Computed values

According to DFT-r2SCAN, CsBePO4 (cesium beryllium phosphate) (space group Pnma, orthorhombic) has a quadrupole coupling size (Be) of 0.120 MHz, a highest NQR line (Be) of 0.062 MHz, a field gradient Vzz (P) of 0.57 ×10²¹ V/m² and a field gradient's asymmetry (P) of 0.54.

According to DFT-r2SCAN, La3Rh4Ge2 (space group C2/m, monoclinic) has an electrons per atom (filled shells, La 5d) of 2.0, a band centre from the Fermi level (filled shells, La 5d) of -2.45 eV, an electrons per atom (filled shells, La 4f) of 0.2, a band centre from the Fermi level (filled shells, La 4f) of -1.89 eV, an electrons per atom (filled shells, Rh 4d) of 8.4 and a band centre from the Fermi level (filled shells, Rh 4d) of -2.44 eV.

According to DFT-r2SCAN, Ti4MoC4N (space group R-3m) has a shear modulus of 208 GPa, a Young's modulus of 503 GPa, a Poisson ratio of 0.21, a density of 5.79 g/cm³, a hydrostatic bulk modulus of 289 GPa and a universal anisotropy index of 0.03.

According to DFT-r2SCAN, NaHg5 (space group Cmmm, orthorhombic) has a mean Bader basin volume (Na) of 9.9 Å³ and a mean Bader basin volume (Hg) of 28.1 Å³.

According to DFT-r2SCAN, RbSrPO4 (space group P21/m) has a hole mass (along b) of 11 m_e, a hole mass (at 7° from [101]) of 11 m_e and a hole mass (at 8° from [10−1]) of 41 m_e.

At the DFT-r2SCAN level, LaPdCuZn (space group R3m, rhombohedral) shows an energy of formation of -0.51 eV/atom.

At the DFT-r2SCAN level, BaSrAuGe2Si (space group Fmmm, orthorhombic) shows an interband ε2 (0.5 eV) of 26, an interband ε2 (0.75 eV) of 27, an interband ε2 (1 eV) of 15, an interband ε2 (1.25 eV) of 13, an interband ε2 (1.5 eV) of 13 and an interband ε2 (2 eV) of 16.

According to r2SCAN+U, Na2FeO4 (sodium ferrate) (space group Cmcm, orthorhombic) has an electrons per atom (filled shells, Fe 3d) of 5.7, a band centre from the valence band top (filled shells, Fe 3d) of -5.07 eV, an electrons per atom (filled shells, O 2p) of 4.8 and a band centre from the valence band top (filled shells, O 2p) of -2.46 eV.

According to DFT-r2SCAN, Hf4TaN4 (space group I4/m, tetragonal) has a permittivity at 633 nm (ε1) of -2.9 and a permittivity at 633 nm (ε2) of 22.

According to DFT-r2SCAN, V12NiSi3 (space group Pmmm, orthorhombic) has a states at the Fermi level per eV per atom of its element (V 3d) of 1.16, a states at the Fermi level per eV per atom of its element (Ni 3d) of 0.53 and a states at the Fermi level per eV per atom of its element (Si 3p) of 0.17.

According to DFT-r2SCAN, BaSr2LaIn4 (space group R-3m) has a resistivity times mean free path along worst axis of 21.9 ×10⁻¹⁶ Ω m².

According to r2SCAN+rVV10, La4Bi2N2S (space group C2/m, monoclinic) has a shear modulus of 22.3 GPa, a Young's modulus of 57.0 GPa, a Poisson ratio of 0.28, a density of 6.89 g/cm³, a hydrostatic bulk modulus of 38.5 GPa and a universal anisotropy index of 2.6.

At the DFT-r2SCAN level, LiCaSb (space group Pnma, orthorhombic) shows a shear modulus of 29.4 GPa, a Young's modulus of 70.2 GPa, a Poisson ratio of 0.19, a density of 3.80 g/cm³, a hydrostatic bulk modulus of 36.6 GPa and a universal anisotropy index of 0.57.

According to r2SCAN+rVV10, Ta2CSeS (space group P3m1, trigonal) has a colour CIELAB (L*) of 64, a colour CIELAB (a*) of 5, a colour CIELAB (b*) of 0.00 and a colour CIELAB (C*) of 5.

According to DFT-r2SCAN, NbFeCoIn (space group F-43m, cubic) has a calculated band gap of 0.00 eV.

According to DFT-r2SCAN, Sr4Zr3O10 (space group Pbca) has a hole mass (along a) of 4.7 m_e, a hole mass (along b) of 6.8 m_e and a hole mass (along c) of 19 m_e.